Compound	Space group	Method	Calculated band gap [eV]
wollastonite (CaSiO3)	P-1	evGW0	8.45
La2GaN3	C2/c	HSE06 hybrid DFT	2.62